Within r2SCAN meta-GGA, C54-TiSi2 (at a (010) biaxial strain of -3%) is found to have a density of states within about 0.4 eV of the Fermi level of 0.315 states/eV per atom.
Within DFT (PBE), the GeSi2N4(010) surface (P21/m) (7.4-Å-thick slab) is found to have a calculated band gap of 1.02 eV.
A (111) film of Mg2Ge (about 11 Å thick) was studied in DFT (PBEsol), where its ionization energy equals 3.36 eV.
A 2D form of Sn3S4Se2 (Cm) (thickness of 2 layers) was studied in PBE+D3(BJ) (remark: doubtful), where its ionization energy equals 5.98 eV.
the hafnium niobium selenide HfNbSe4 (P2/m) was studied in PBE+D3(BJ), where its formation energy equals -1.05 eV/atom.
Within PBE+D2, ZrSeTe (P-3m1) is found to have a density of states within about 0.2 eV of the Fermi level of 0.253 states/eV per atom.
GaIn3TeSe3 (P3m1) was studied in PBE+D3(BJ), where its lattice constant a equals 4.047 Å and its lattice constant c equals 16.62 Å.
Within r2SCAN meta-GGA, the cadmium mercury sulfide Cd3Hg2S5 (R3m) is found to have a lattice constant a of 4.174 Å and a lattice constant c of 50.99 Å.